DFT results

crystal & space group & theory & calculated density [g cm⁻³] & ⟨d$_{NN}$⟩ [Å] & unit cell dimension a [Å] & c [Å] & ⟨d⟩ from the Hf site to its 4 NNs [Å] \\
\hline
Cu$_{2}$CoHfSe$_{4}$ & I$\bar{4}$2m & r2SCAN & 6.266 & 2.433 & 5.690 & 11.14 & 2.532 \\